Simulation summary

formula & space group & method & remark & energy of formation [eV per atom] & experimental value \\
\hline
Hg2Zn3Se4Te & R3m & PET-MAD-S 1.6 (machine-learned potential) & - & -0.56 & - \\
Zr2HgI2Br2 & C2/m & PET-OMAD-S (machine-learned potential) & - & -1.06 & - \\
Na2HOCl & P2_1/m, monoclinic & PBEsol+D3 & - & -1.80 & - \\
ZnAsSe2S & P-1, triclinic & r²SCAN+D3(BJ) & - & -0.30 & - \\
CuCd2GaO4 & I-42m, tetragonal & PBEsol & - & -1.11 & - \\
Heusler Co2FeSn & - & r²SCAN+rVV10 & - & -0.09 & - \\
Y3H3I2ClBr3 & Cm, monoclinic & HSE06+D3(BJ) & - & -1.85 & - \\
AgZn2GaO4 & I-42m, tetragonal & PBEsol & - & -1.30 & - \\
m-ZrO2 & - & r²SCAN+D3(BJ) & doubtful: it includes the strain energy of another functional's geometry & -3.78 & formation enthalpy = -263.1 kcal/mol (monoclinic, 298 K) \\
Ag2Al2Se3Te & C2 & SevenNet-0+D3(BJ) (machine-learned potential) & - & -0.50 & - \\
MoZnB4 & Immm, orthorhombic & PBEsol & - & -0.03 & - \\
Ge3Si4 & R-3m, rhombohedral & r²SCAN+SOC & doubtful: it includes the strain energy of another functional's geometry & 0.01 & - \\
CsRbH2Cl4 & I422, tetragonal & PBEsol+D3 & - & -1.45 & - \\
TiSnS2Se2 & P-3m1 & HSE06+D3(BJ) & - & -0.94 & - \\
Ga3AlP2Sb2 & Amm2, orthorhombic & r2SCAN & - & -0.33 & - \\
Mn2FeCo3Si6 & C2/m & r2SCAN & - & -0.31 & - \\
La2LiCuSi2 & P-6m2, hexagonal & HSE06 & - & -0.64 & - \\
thortveitite (Sc2Si2O7) & - & PBEsol & - & -3.25 & - \\
Os6AlSi & P4/mmm, tetragonal & r²SCAN+rVV10 & - & 0.34 & - \\
VPd & Pmma, orthorhombic & HSE06 & doubtful: it includes the strain energy of another functional's geometry & -0.17 & - \\
CaTl2SnSe4 & I-42m, tetragonal & r²SCAN+rVV10 & - & -0.90 & - \\
Ta4WN5 & P-6m2, hexagonal & OFR2 & - & -1.16 & - \\
MnNiPtAl & F-43m & RPA@PBEsol & doubtful: it includes the strain energy of another functional's geometry & -0.64 & - \\
Ti3NbCu2Al6 & R3m, rhombohedral & PBEsol & - & -0.39 & - \\